Computed values

| compound | case | functional | remark | result |
|---|---|---|---|---|
| glassy Ga2O3 | O atom (bonded to 3 Ga at 1.85 to 2.04 Å), defect-free, quenched sample 8 | LAK on r2SCAN geometries | such values missed their lab check; a learned potential made the glass | ¹⁷O quadrupolar coupling constant C_Q 5.18 MHz |
| In-Zn-O in the amorphous phase (In:Zn at. ratio 2:1) | O atom (bonded to 3 In and 1 Zn; 3.27 Å from the defect) at interstitial H (charge -1; as a hydroxyl; nearest metals Zn at 2.5 Å, Zn at 2.6 Å, In at 2.7 Å, In at 2.8 Å and In at 2.9 Å) | LAK on r2SCAN geometries | such values missed their lab check; a learned potential made the glass; metals trap two of the electrons, and in HSE06 such forms are almost never as stable as charge +1; includes a lasting rearrangement of the glass; the sign means little, as η is near 1 | ¹⁷O quadrupolar coupling constant C_Q -1.57 MHz |
| Ga-Zn-O in the amorphous phase (Ga:Zn at. ratio 2:1) | O atom (bonded to 1 Ga and 2 Zn at 1.82 to 2.10 Å), defect-free, quenched sample 5 | LAK on r2SCAN geometries | such values missed their lab check; a learned potential made the glass; the sign means little, as η is near 1 | ¹⁷O quadrupolar coupling constant C_Q -4.75 MHz |
| amorphous In2O3 | O atom (neighbours In at 2.11 Å (which has 6 O), In at 2.21 Å (5 O), In at 2.29 Å (5 O), In at 2.38 Å (4 O); 2.97 Å from the defect) at an O vacancy holding one H (charge -1; as H on metal; the missing O was bonded to 4 In; nearest metals In at 1.9 Å, In at 2.2 Å, In at 2.4 Å, In at 2.4 Å and In at 3.4 Å) | HSE06 on r2SCAN geometries | such values missed their lab check; a learned potential made the glass; it may ionize in a larger cell; metals trap two of the electrons, and in HSE06 such forms are almost never as stable as charge +1; includes a lasting rearrangement of the glass | ¹⁷O quadrupolar coupling constant C_Q 2.08 MHz; EFG asymmetry parameter η 0.34 |
| In-Ga-O in the amorphous phase (In:Ga at. ratio 1:5) | O atom (bonded to 3 Ga; 3.91 Å from the defect) at interstitial H (charge +1; as a hydroxyl; nearest metals Ga at 2.4 Å, In at 2.6 Å, Ga at 2.7 Å, Ga at 2.9 Å and Ga at 3.0 Å) | HSE06 on r2SCAN geometries | such values missed their lab check; a learned potential made the glass | ¹⁷O quadrupolar coupling constant C_Q 6.64 MHz |
| amorphous In-Zn oxide (In:Zn = 1:3) | O atom (bonded to 4 Zn; 3.17 Å from the defect) at an O vacancy with one H 2.2 Å away (charge -1; as H on metal; the missing O was bonded to 1 In and 3 Zn; the metals nearest to the vacant site are Zn at 1.6 Å, In at 1.9 Å, Zn at 2.1 Å, Zn at 2.2 Å and Zn at 3.2 Å) | HSE06 on r2SCAN geometries | such values missed their lab check; a learned potential made the glass; the structure isn't a minimum in HSE06; it may ionize in a larger cell; metals trap two of the electrons, and in HSE06 such forms are almost never as stable as charge +1 | ¹⁷O quadrupolar coupling constant C_Q 3.26 MHz |
| amorphous In-Ga-Zn oxide (In:Ga:Zn = 1:4:1) | O atom (bonded to 1 In, 1 Ga and 1 Zn; 3.25 Å from the defect) at an O vacancy (charge 0; the missing O was bonded to 1 In, 1 Ga and 2 Zn; nearest metals Zn at 1.7 Å, In at 1.7 Å, Zn at 1.8 Å, Ga at 2.4 Å and Ga at 3.6 Å) | LAK on r2SCAN geometries | such values missed their lab check; a learned potential made the glass | ¹⁷O quadrupolar coupling constant C_Q 4.33 MHz |
| amorphous indium gallium zinc oxide with an atomic ratio of In:Ga:Zn = 3:1:1 | O atom (bonded to 2 In and 1 Ga; 1.63 Å from the defect) at interstitial H (charge +1; as a hydroxyl; nearest metals In at 2.6 Å, Ga at 2.7 Å, In at 2.7 Å, In at 2.8 Å and In at 2.8 Å) | LAK on r2SCAN geometries | such values missed their lab check; a learned potential made the glass | ¹⁷O quadrupolar coupling constant C_Q 4.08 MHz |
| amorphous indium gallium zinc oxide with an atomic ratio of In:Ga:Zn = 3:2:1 | O atom (bonded to 3 Ga; 2.68 Å from the defect) at interstitial H (charge -1; as H on metal; nearest metals In at 1.8 Å, Ga at 1.9 Å, Ga at 2.3 Å, In at 2.6 Å and Ga at 3.7 Å) | DFT-r2SCAN | such values missed their lab check; a learned potential made the glass; usually not the lowest form at this charge; includes a lasting rearrangement of the glass | ¹⁷O quadrupolar coupling constant C_Q 5.47 MHz; EFG asymmetry parameter η 0.42 |
| In-Ga-O in the amorphous phase (In:Ga at. ratio 1:1) | O atom (bonded to 3 Ga; 3.10 Å from the defect) at an O vacancy (charge 0; the missing O was bonded to 3 Ga; nearest metals Ga at 1.5 Å, Ga at 1.6 Å, Ga at 2.4 Å, In at 3.4 Å and Ga at 3.4 Å) | HSE06 on r2SCAN geometries | such values missed their lab check; a learned potential made the glass | ¹⁷O quadrupolar coupling constant C_Q 6.28 MHz |
| Ga-Zn-O in the amorphous phase (Ga:Zn at. ratio 1:1) | O atom (bonded to 2 Ga and 1 Zn; 3.04 Å from the defect) at an O vacancy holding one H (charge -1; as H on metal; the missing O was bonded to 2 Ga and 1 Zn; nearest metals Ga at 1.4 Å, Ga at 2.0 Å, Zn at 2.0 Å, Ga at 3.3 Å and Ga at 3.5 Å) | HSE06 on r2SCAN geometries | such values missed their lab check; a learned potential made the glass; metals trap two of the electrons; includes a lasting rearrangement of the glass | ¹⁷O quadrupolar coupling constant C_Q 5.58 MHz |
| In-Ga-O in the amorphous phase (In:Ga at. ratio 3:1) | O atom (bonded to 4 In; 2.91 Å from the defect) at an O vacancy (charge 0; the missing O was bonded to 3 In and 1 Ga; nearest metals In at 1.5 Å, In at 2.4 Å, Ga at 2.5 Å, In at 2.6 Å and In at 2.8 Å) | DFT-r2SCAN | such values missed their lab check; a learned potential made the glass; it may ionize in a larger cell; includes a lasting rearrangement of the glass | ¹⁷O quadrupolar coupling constant C_Q -3.91 MHz; EFG asymmetry parameter η 0.83 |
| amorphous In-Ga oxide (In:Ga = 1:2) | O atom (bonded to 2 In and 2 Ga at 1.88 to 2.31 Å), defect-free, quenched sample 3 | LAK on r2SCAN geometries | such values missed their lab check; a learned potential made the glass | ¹⁷O quadrupolar coupling constant C_Q 2.76 MHz |
| amorphous indium gallium zinc oxide with an atomic ratio of In:Ga:Zn = 1:2:1 | O atom (bonded to 1 In, 1 Ga and 1 Zn at 1.83 to 2.08 Å), defect-free, quenched sample 6 | r2SCAN with semicore states | such values missed their lab check; a learned potential made the glass | ¹⁷O quadrupolar coupling constant C_Q 6.19 MHz |
| In-Ga-O in the amorphous phase (In:Ga at. ratio 2:1) | O atom (bonded to 3 In; 3.82 Å from the defect) at interstitial H (charge -1; as H on metal; nearest metals In at 1.7 Å, In at 2.7 Å, In at 2.9 Å, In at 3.3 Å and In at 3.4 Å) | DFT-r2SCAN | such values missed their lab check; a learned potential made the glass; usually not the lowest form at this charge; includes a lasting rearrangement of the glass | ¹⁷O quadrupolar coupling constant C_Q 5.09 MHz; EFG asymmetry parameter η 0.42 |
| In-Zn-O in the amorphous phase (In:Zn at. ratio 5:1) | O atom (bonded to 3 In and 1 Zn; 3.29 Å from the defect) at an O vacancy (charge +2; the missing O was bonded to 3 In; nearest metals In at 2.3 Å, In at 2.5 Å, In at 3.0 Å, In at 3.6 Å and In at 3.7 Å) | DFT-r2SCAN | such values missed their lab check; a learned potential made the glass; includes a lasting rearrangement of the glass | ¹⁷O quadrupolar coupling constant C_Q -2.00 MHz; EFG asymmetry parameter η 0.26 |
| amorphous In-Ga-Zn oxide (In:Ga:Zn = 1:3:2) | O atom (bonded to 2 Ga and 1 Zn; 2.85 Å from the defect) at interstitial H (charge -1; as H on metal; nearest metals Ga at 1.6 Å, Zn at 2.3 Å, Zn at 2.4 Å, Ga at 2.7 Å and Zn at 3.1 Å) | HSE06 on r2SCAN geometries | such values missed their lab check; a learned potential made the glass; usually not the lowest form at this charge; the sign means little, as η is near 1 | ¹⁷O quadrupolar coupling constant C_Q -4.25 MHz |
| Ga-Zn-O in the amorphous phase (Ga:Zn at. ratio 1:5) | O atom (bonded to 1 Ga and 3 Zn at 1.89 to 2.17 Å), defect-free, quenched sample 7 | LAK on r2SCAN geometries | such values missed their lab check; a learned potential made the glass | ¹⁷O quadrupolar coupling constant C_Q -2.42 MHz |
| Ga-Zn-O in the amorphous phase (Ga:Zn at. ratio 1:2) | O atom (neighbours Zn at 1.84 Å (which has 3 O), Zn at 1.98 Å (4 O), Zn at 2.00 Å (4 O), Zn at 2.02 Å (4 O); 3.3 Å from the defect) at an O vacancy (charge +2; the missing O was bonded to 4 Zn; nearest metals Zn at 2.4 Å, Zn at 2.5 Å, Zn at 2.7 Å, Zn at 2.8 Å and Zn at 3.2 Å) | HSE06 on r2SCAN geometries | such values missed their lab check; a learned potential made the glass | ¹⁷O quadrupolar coupling constant C_Q 1.41 MHz; EFG asymmetry parameter η 0.35 |
| amorphous indium gallium zinc oxide with an atomic ratio of In:Ga:Zn = 2:3:1 | O atom (bonded to 1 In, 1 Ga and 1 Zn at 1.87 to 2.14 Å), defect-free, quenched sample 8 | r2SCAN with semicore states | such values missed their lab check; a learned potential made the glass | ¹⁷O quadrupolar coupling constant C_Q 3.23 MHz |
| amorphous Ga-Zn oxide (Ga:Zn = 5:1) | O atom (bonded to 2 Ga and 1 Zn; 2.52 Å from the defect) at an O vacancy with one H 2.4 Å away (charge -1; as H on metal; the missing O was bonded to 3 Ga; the metals nearest to the vacant site are Ga at 1.5 Å, Ga at 1.7 Å, Ga at 2.1 Å, Ga at 3.1 Å and Zn at 3.4 Å) | LAK on r2SCAN geometries | such values missed their lab check; a learned potential made the glass; metals trap two of the electrons | ¹⁷O quadrupolar coupling constant C_Q 5.00 MHz |
| amorphous In-Ga-Zn oxide (In:Ga:Zn = 1:1:4) | O atom (bonded to 2 In and 2 Zn at 2.02 to 2.19 Å), defect-free, quenched sample 6 | r2SCAN with semicore states | such values missed their lab check; a learned potential made the glass; the sign means little, as η is near 1 | ¹⁷O quadrupolar coupling constant C_Q 2.60 MHz |
| amorphous In-Ga-Zn oxide (In:Ga:Zn = 1:3:6) | O atom (bonded to 1 In, 1 Ga and 2 Zn; 2.76 Å from the defect) at an O vacancy holding two H (charge +2; as one H on metal and a hydroxyl; the missing O was bonded to 1 Ga and 3 Zn; nearest metals Ga at 1.6 Å, Zn at 2.1 Å, Zn at 2.1 Å, Zn at 2.6 Å and In at 3.4 Å) | LAK on r2SCAN geometries | such values missed their lab check; a learned potential made the glass | ¹⁷O quadrupolar coupling constant C_Q -3.12 MHz |
| amorphous In-Zn oxide (In:Zn = 1:2) | O atom (neighbours Zn at 1.92 Å (which has 4 O), Zn at 1.97 Å (4 O), Zn at 1.99 Å (4 O), In at 2.22 Å (6 O); 3.55 Å from the defect) at an O vacancy (charge 0; the missing O was bonded to 4 Zn; nearest metals Zn at 1.6 Å, Zn at 1.7 Å, Zn at 1.8 Å, Zn at 2.4 Å and Zn at 3.4 Å) | LAK on r2SCAN geometries | such values missed their lab check; a learned potential made the glass; the sign means little, as η is near 1 | ¹⁷O quadrupolar coupling constant C_Q 1.37 MHz; EFG asymmetry parameter η 0.88 |
| amorphous indium gallium zinc oxide with an atomic ratio of In:Ga:Zn = 2:1:3 | O atom (neighbours Ga at 1.89 Å (which has 5 O), Zn at 2.07 Å (4 O), In at 2.13 Å (5 O); 2.5 Å from the defect) at interstitial H (charge -1; as H on metal; nearest metals In at 1.8 Å, Ga at 1.9 Å, Zn at 2.5 Å, Zn at 3.2 Å and In at 3.3 Å) | DFT-r2SCAN | such values missed their lab check; a learned potential made the glass; usually not the lowest form at this charge; includes a lasting rearrangement of the glass | ¹⁷O quadrupolar coupling constant C_Q 5.16 MHz; EFG asymmetry parameter η 0.65 |
| amorphous InGaZnO4 (cooled at 3 K/ps) | O atom (bonded to 2 In and 1 Ga; 2.50 Å from the defect) at an O vacancy holding one H (charge -1; as H on metal; the missing O was bonded to 2 In and 2 Zn; nearest metals In at 1.7 Å, Zn at 1.9 Å, In at 2.1 Å, Zn at 2.4 Å and Ga at 3.4 Å) | LAK on r2SCAN geometries | such values missed their lab check; a learned potential made the glass; it may ionize in a larger cell; metals trap two of the electrons, and in HSE06 such forms are almost never as stable as charge +1 | ¹⁷O quadrupolar coupling constant C_Q 5.14 MHz |
| amorphous indium gallium zinc oxide with an atomic ratio of In:Ga:Zn = 4:1:1 | O atom (bonded to 2 In and 1 Ga; 2.63 Å from the defect) at an O vacancy holding two H (charge 0; as two H on metals; the missing O was bonded to 3 In and 1 Zn; nearest metals In at 2.2 Å, Zn at 2.2 Å, In at 2.3 Å, In at 2.5 Å and Ga at 3.2 Å) | HSE06 on r2SCAN geometries | such values missed their lab check; a learned potential made the glass | ¹⁷O quadrupolar coupling constant C_Q 3.22 MHz |
| amorphous indium gallium zinc oxide with an atomic ratio of In:Ga:Zn = 10:1:1 | O atom (bonded to 3 In and 1 Zn; 3.27 Å from the defect) at an O vacancy holding two H (charge +2; as one H on metal and a hydroxyl; the missing O was bonded to 2 Ga and 1 Zn; nearest metals Ga at 1.8 Å, Zn at 1.9 Å, Ga at 2.8 Å, Ga at 3.2 Å and In at 3.5 Å) | LAK on r2SCAN geometries | such values missed their lab check; a learned potential made the glass | ¹⁷O quadrupolar coupling constant C_Q 1.65 MHz |
| amorphous indium gallium zinc oxide with an atomic ratio of In:Ga:Zn = 5:1:3 | O atom (bonded to 2 In and 2 Zn; 2.92 Å from the defect) at two interstitial H from a split H2 (charge 0; as one H on metal and a hydroxyl; the metals nearest to either H are Zn at 1.7 Å, Zn at 2.0 Å, In at 2.5 Å, In at 2.6 Å and In at 2.6 Å) | DFT-r2SCAN | such values missed their lab check; a learned potential made the glass | ¹⁷O quadrupolar coupling constant C_Q 3.59 MHz; EFG asymmetry parameter η 0.21 |